At the r2SCAN+rVV10 level, 197Au Mössbauer spectroscopy of CsAuSe₃ (C2/c) shows an Au quadrupole splitting of -5.01 mm/s, a principal component of the electric field gradient at the gold site of -47.2 ×10²¹ V/m² and an EFG asymmetry (Au) of 0.05. According to DFT-r2SCAN, the 193Ir Mössbauer spectrum of CaIr2Zn3 (P6/mmm) has an Ir quadrupole splitting of -3.17 mm/s, a principal component of the electric field gradient at the iridium site of -19.1 ×10²¹ V/m² and an EFG asymmetry (Ir) of 0.68. According to DFT-r2SCAN, the 193Ir Mössbauer spectrum of Ir6Sn5B2 (P-62m) has an Ir quadrupole splitting of -2.33 mm/s, a principal component of the electric field gradient at the iridium site of -13.3 ×10²¹ V/m² and an EFG asymmetry (Ir) of 0.93. According to DFT-r2SCAN, 197Au Mössbauer spectroscopy of CaAu₄Ga₂ (I4/mmm) has an Au quadrupole splitting of 1.24 mm/s, a principal component of the electric field gradient at the gold site of 10.4 ×10²¹ V/m² and an EFG asymmetry (Au) of 0.85. According to r2SCAN+rVV10, 193Ir Mössbauer spectroscopy of Cs₂IrCl₂F₄ (I4/mmm) has an Ir quadrupole splitting of -7.22 mm/s, a principal component of the electric field gradient at the iridium site of -46.8 ×10²¹ V/m² and an EFG asymmetry (Ir) of 0.00. According to DFT-r2SCAN, the 193Ir Mössbauer spectrum of CaCoIrGe2 (I-4m2) has an Ir quadrupole splitting of 0.50 mm/s, a principal component of the electric field gradient at the iridium site of 3.21 ×10²¹ V/m² and an EFG asymmetry (Ir) of 0.11. At the DFT-r2SCAN level, 197Au Mössbauer spectroscopy of SrLaAuSi₃ (Fmmm) shows an Au quadrupole splitting of 3.52 mm/s, a principal component of the electric field gradient at the gold site of 33.2 ×10²¹ V/m² and an EFG asymmetry (Au) of 0.04. At the DFT-r2SCAN level, 197Au Mössbauer spectroscopy of SrAuZn₂Si (Imm2) shows an Au quadrupole splitting of 1.73 mm/s, a principal component of the electric field gradient at the gold site of 14.3 ×10²¹ V/m² and an EFG asymmetry (Au) of 0.96. According to DFT-r2SCAN, the 197Au Mössbauer spectrum of ZrAuZn11 (C2/m) has an Au quadrupole splitting of 0.99 mm/s, a principal component of the electric field gradient at the gold site of 8.43 ×10²¹ V/m² and an EFG asymmetry (Au) of 0.81. At the DFT-r2SCAN level, the 197Au Mössbauer spectrum of Na4AuTl (Fmmm) shows an Au quadrupole splitting of -3.85 mm/s, a principal component of the electric field gradient at the gold site of -36.3 ×10²¹ V/m² and an EFG asymmetry (Au) of 0.03. According to DFT-r2SCAN, 193Ir Mössbauer spectroscopy of La₄IrAl (F4̄3m) has an Ir quadrupole splitting of 4.00 mm/s, a principal component of the electric field gradient at the iridium site of 25.9 ×10²¹ V/m² and an EFG asymmetry (Ir) of 0.00. According to DFT-r2SCAN, 197Au Mössbauer spectroscopy of Ni₄Au₂Ge₇ (C2/m) has an Au quadrupole splitting of -2.73 mm/s, a principal component of the electric field gradient at the gold site of -22.9 ×10²¹ V/m² and an EFG asymmetry (Au) of 0.90. According to DFT-r2SCAN, 193Ir Mössbauer spectroscopy of SrIr₂Sb₂ (C2/m) has an Ir quadrupole splitting of 1.96 mm/s, a principal component of the electric field gradient at the iridium site of 12.6 ×10²¹ V/m² and an EFG asymmetry (Ir) of 0.26. According to DFT-r2SCAN, 193Ir Mössbauer spectroscopy of CaIrZnGe (R3m) has an Ir quadrupole splitting of 3.27 mm/s, a principal component of the electric field gradient at the iridium site of 21.2 ×10²¹ V/m² and an EFG asymmetry (Ir) of 0.00. According to DFT-r2SCAN, 197Au Mössbauer spectroscopy of Hf₂ZrPtAu₂Al₃ (Amm2) has an Au quadrupole splitting of -1.72 mm/s, a principal component of the electric field gradient at the gold site of -16.2 ×10²¹ V/m² and an EFG asymmetry (Au) of 0.12. According to r2SCAN+rVV10, 197Au Mössbauer spectroscopy of Rb₆Au₂I₃Cl (C2/m) has an Au quadrupole splitting of -0.25 mm/s, a principal component of the electric field gradient at the gold site of -2.38 ×10²¹ V/m² and an EFG asymmetry (Au) of 0.05.